DFT results

VPd3 in P63/mmc, (0001) surface, 4.4 Å film
functional: r²SCAN
mean distance to the nearest neighbour: 2.553 Å
distance between the film's outermost nuclei: 2.326 Å
shortest distance between two atoms: 2.553 Å

A15 PdV3, Zn_V center, 1 in 24
functional: HSE
remark: doubtful: it includes the strain energy of another functional's geometry
substitution energy: -0.04 eV

NO3Zr8 in C2/m, V_Zr^{0} center (site 2 of 3), 36-atom cell, from the pure elements
functional: GGA-PBEsol
formation energy: 2.94 eV

(11-20)-oriented AgGa2Pd2Sc surface in P-3m1, 8.8 Å film
functional: r2SCAN+D3(BJ)
surface energy: 1.67 J/m²

Ba2GaAsP in Pmmn, (100) surface, 8.6 Å film
functional: r2SCAN+SOC
electron affinity: 2.69 eV

Mg2RhZr in C2/m, V_Zr^{0} center, 32-atom cell, from the pure elements
functional: HSE
remark: doubtful: it includes the strain energy of another functional's geometry
formation energy: 2.27 eV

Li3SbO4 in P2/c
functional: DD-r2SCANH
calculated widest gap near the Fermi level: 6.359 eV
calculated gap between filled and empty levels: 6.359 eV

Pt3NiAl5 in P3m1, Pb substituting for Al (site 4 of 5), 1 in 20
functional: MS-PBEl
density of states within about 0.4 eV of the Fermi level: 0.519 states/eV per atom

(110)-oriented tetragonal C2Ce surface in I4/mmm, 15.7 Å film
functional: MACE-MPA-0 (machine-learned potential)
surface energy: 0.84 J/m²

Cu2S4SnZn in I-4, Ca_Zn center, 1 in 4
functional: vdW-DF2
remark: doubtful: it includes the strain energy of another functional's geometry
substitution energy: -2.49 eV

(100)-oriented Br5ClCs2Ir surface in I4mm, 3.7 Å film
functional: HSE
remark: doubtful: it includes the strain energy of another functional's geometry
surface energy: 0.10 J/m²

Fe2Ir9Rh in P4/mmm, Ir_Fe^{0} center, 48-atom cell
functional: GGA-PBEsol
remark: doubtful
density of states within about 0.4 eV of the Fermi level: 1.060 states/eV per atom
spin polarisation near the Fermi level: 5.83 %
net spin moment of the cell: 8.226 μB
largest spin moment on one atom: 2.241 μB